First-principles data

At the DFT-PBE level, Y2Ga2AlN5 (I4mm, no. 107) shows an average electron effective mass of 0.24 m0.
At the SevenNet-0 (machine-learned potential) level, Fe2Co3Ni3 (Pmmm, no. 47) (+1.5% (001) biaxial strain) shows an E_strain of 2.328 meV per atom and a mean in-plane stress (negative in compression) of 2.207 GPa.
At the GFN1-xTB (tight binding) level, ordered In0.5Ga0.5P (Cm, no. 8) shows a volume of 24.1 A^3/atom.
At the HSEsol level, a sheet of ScSbSe2Te shows a theoretical E_gap of 1.56 eV.